Simulation summary

At the HSE level, ordered Ba0.75Ca0.25Te (space group P4/mmm, no. 123) shows a C33 of 74.98 GPa, a C44 of 12.88 GPa, a Hill-averaged Poisson ratio of 0.255, a longitudinal wave speed cL in a polycrystal of 3.413 km s⁻¹, a transverse elastic wave velocity in the polycrystal of 1.957 km s⁻¹ and a Debye temperature (elastic) of 187.5 K. At the BEEF-vdW level, PbSe (space group P63mc) (remark: doubtful: it relaxed to a cell whose proportions differ from the given one's by over 8%) shows a C33 of 9.54 GPa, a C44 of 3.50 GPa and a Hill-averaged Poisson ratio of 0.272. Experiment gives PbSe (Fm-3m) a Poisson's ratio of 0.29 (300 K, ultrasonic pulse-echo). According to r²SCAN, Ba2CoCuN (space group P4/mmm, no. 123) has a C33 of 243.4 GPa, a C44 of 17.05 GPa, a Hill-averaged Poisson ratio of 0.288, a longitudinal wave speed cL in a polycrystal of 4.126 km s⁻¹, a transverse elastic wave velocity in the polycrystal of 2.251 km s⁻¹ and a Debye temperature (elastic) of 263.2 K. At the r²SCAN level, Zr3W2 (space group I4/mmm) shows a C33 of 150.3 GPa, a C44 of 28.30 GPa, a Hill-averaged Poisson ratio of 0.369, a longitudinal wave speed cL in a polycrystal of 3.987 km s⁻¹, a transverse elastic wave velocity in the polycrystal of 1.818 km s⁻¹ and a Debye temperature (elastic) of 225.4 K. At the HSE level, K2ScH5 (space group P4/mmm, no. 123) (in the unit cell of K2AlH5) shows a C33 of 117.2 GPa, a C44 of 16.05 GPa, a Hill-averaged Poisson ratio of 0.304, a longitudinal wave speed cL in a polycrystal of 5.651 km s⁻¹, a transverse elastic wave velocity in the polycrystal of 2.996 km s⁻¹ and a Debye temperature (elastic) of 399.7 K. At the GGA-PBEsol level, W4MoGe3 (space group I4/mcm) shows a C33 of 383.9 GPa, a C44 of 90.07 GPa, a Hill-averaged Poisson ratio of 0.320, a longitudinal wave speed cL in a polycrystal of 5.188 km s⁻¹, a transverse elastic wave velocity in the polycrystal of 2.668 km s⁻¹ and a Debye temperature (elastic) of 361.5 K. According to r²SCAN, Sc8SnP6 (space group R-3, no. 148) (1.5 GPa) has a C33 of 88.96 GPa, a C44 of 52.50 GPa, a Hill-averaged Poisson ratio of 0.259, a longitudinal wave speed cL in a polycrystal of 5.784 km s⁻¹, a transverse elastic wave velocity in the polycrystal of 3.299 km s⁻¹ and a Debye temperature (elastic) of 394.1 K. At the GGA-PBEsol level, K2Na2PoSe (space group P4/nmm) shows a C33 of 30.58 GPa, a C44 of 9.15 GPa, a Hill-averaged Poisson ratio of 0.276, a longitudinal wave speed cL in a polycrystal of 2.988 km s⁻¹, a transverse elastic wave velocity in the polycrystal of 1.662 km s⁻¹ and a Debye temperature (elastic) of 172.8 K. According to r²SCAN, MgPd5Ga2 (space group I4/mmm, no. 139) (in the unit cell of MgPd5Cd2) has a C33 of 108.6 GPa, a C44 of 51.97 GPa, a Hill-averaged Poisson ratio of 0.345, a longitudinal wave speed cL in a polycrystal of 3.864 km s⁻¹, a transverse elastic wave velocity in the polycrystal of 1.879 km s⁻¹ and a Debye temperature (elastic) of 249.0 K. According to r²SCAN, W2RuCo2Si4 (space group P3m1, no. 156) has a C33 of 377.4 GPa, a C44 of 84.12 GPa, a Hill-averaged Poisson ratio of 0.310, a longitudinal wave speed cL in a polycrystal of 6.174 km s⁻¹, a transverse elastic wave velocity in the polycrystal of 3.239 km s⁻¹ and a Debye temperature (elastic) of 443.3 K. According to r²SCAN, Ti3MoCo2Cu2 (space group P4mm, no. 99) has a C33 of 229.4 GPa, a C44 of 100.3 GPa, a Hill-averaged Poisson ratio of 0.322, a longitudinal wave speed cL in a polycrystal of 6.073 km s⁻¹, a transverse elastic wave velocity in the polycrystal of 3.114 km s⁻¹ and a Debye temperature (elastic) of 437.3 K. According to r²SCAN, rutile tungsten(IV) oxide has a C33 of 539.8 GPa, a C44 of 158.3 GPa and a Hill-averaged Poisson ratio of 0.283. At the GGA-PBEsol level, Mg4IrNiIn2 (space group P-6m2, no. 187) (in the unit cell of Mg4IrPtIn2) shows a C33 of 116.0 GPa, a C44 of 22.59 GPa, a Hill-averaged Poisson ratio of 0.332, a longitudinal wave speed cL in a polycrystal of 4.163 km s⁻¹, a transverse elastic wave velocity in the polycrystal of 2.088 km s⁻¹ and a Debye temperature (elastic) of 260.2 K. At the r²SCAN level, ordered Mg0.25Zn0.75Ni (space group P4/mmm, no. 123) (in the unit cell of MgPd4Zn3) shows a C33 of 72.65 GPa, a C44 of 54.76 GPa, a Hill-averaged Poisson ratio of 0.226, a longitudinal wave speed cL in a polycrystal of 3.958 km s⁻¹, a transverse elastic wave velocity in the polycrystal of 2.356 km s⁻¹ and a Debye temperature (elastic) of 320.0 K. According to r²SCAN, Ti4Ni3 (space group P6/mmm, no. 191) has a C33 of 268.0 GPa, a C44 of 58.36 GPa, a Hill-averaged Poisson ratio of 0.285, a longitudinal wave speed cL in a polycrystal of 6.555 km s⁻¹, a transverse elastic wave velocity in the polycrystal of 3.591 km s⁻¹ and a Debye temperature (elastic) of 499.9 K. At the GGA-PBEsol level, LaAu2Li2 (space group I4/mmm, no. 139) shows a C33 of 76.18 GPa, a C44 of 21.15 GPa, a Hill-averaged Poisson ratio of 0.337, a longitudinal wave speed cL in a polycrystal of 3.019 km s⁻¹, a transverse elastic wave velocity in the polycrystal of 1.498 km s⁻¹ and a Debye temperature (elastic) of 182.8 K.